Within HSE06+D3(BJ), As<sub>2</sub>Se<sub>3</sub> in No. 12 (uniaxial [010] strain of -0.5%) is found to have a lowest optical-branch frequency at the BZ center (negative for an imaginary mode) of 53.30 cm^-1.
LiHgBr3 in C2/m (+1% biaxial strain in the (001) plane) was studied in rVV10, where its lowest optical-branch frequency at the BZ center (negative for an imaginary mode) equals 14.84 cm^-1.
Hg<sub>2</sub>GeSiAs<sub>4</sub> in No. 82 (+2% uniaxial deformation along [001], cell otherwise fixed) was studied in PET-OMat-S (machine-learned potential), where its lowest optical-branch frequency at the BZ center (negative for an imaginary mode) equals 24.52 cm^-1.
Within PBEsol, Mn<sub>2</sub>CdHgS<sub>3</sub>Se in No. 6 (remark: not the ground state) is found to have a lowest optical-branch frequency at the BZ center (negative for an imaginary mode) of 25.52 cm^-1.
Within r²SCAN, ScTiRuFe in No. 216 (same cell size and shape as ScZrRuFe) (remark: doubtful) is found to have a lowest optical-branch frequency at the BZ center (negative for an imaginary mode) of 145.8 cm^-1.
HI in No. 36 (pressurized to 1 GPa) was studied in r2SCAN+D3(BJ), where its lowest optical-branch frequency at the BZ center (negative for an imaginary mode) equals 47.45 cm^-1.
Within rVV10, MoVSe<sub>4</sub> in No. 187 (same cell size and shape as MoVS<sub>4</sub>) is found to have a lowest optical-branch frequency at the BZ center (negative for an imaginary mode) of 41.75 cm^-1.
MgSnTe<sub>2</sub> in No. 166 (pressurized to 1.5 GPa) was studied in PBEsol, where its lowest optical-branch frequency at the BZ center (negative for an imaginary mode) equals 53.01 cm^-1.
In<sub>7</sub>PAs<sub>5</sub>Sb in No. 160 was studied in r²SCAN (remark: metallic, and in good metals electrons carry most of the heat; the lattice part leaves out scattering by electrons, so may be too high), where its lowest optical-branch frequency at the BZ center (negative for an imaginary mode) equals 24.07 cm^-1, its average κ<sub>L</sub> at 300 K equals 13.19 W m-1 K-1, its phonon thermal conductivity κ<sub>ph</sub> in the plane normal to c at 300 K equals 14.11 W m-1 K-1 and its average κ<sub>L</sub> at 300 K (isotopically pure) equals 13.22 W m-1 K-1.
Within PBEsol, ZnPbP2 in I-42d is found to have a lowest optical-branch frequency at the BZ center (negative for an imaginary mode) of 59.11 cm^-1.
Within r²SCAN, Al<sub>2</sub>SnTe in No. 122 is found to have a lowest optical-branch frequency at the BZ center (negative for an imaginary mode) of 63.50 cm^-1, an average κ<sub>L</sub> at 300 K of 19.17 W m-1 K-1, a phonon thermal conductivity κ<sub>ph</sub> in the plane normal to c at 300 K of 19.82 W m-1 K-1, a c-axis κ<sub>lat</sub> at 300 K of 17.87 W m-1 K-1 and an average κ<sub>L</sub> at 300 K (isotopically pure) of 20.52 W m-1 K-1.
Within PBEsol, MgZn<sub>4</sub>SeTe<sub>4</sub> in No. 44 (uniaxial [001] strain of +1.2%) is found to have a lowest optical-branch frequency at the BZ center (negative for an imaginary mode) of 35.55 cm^-1.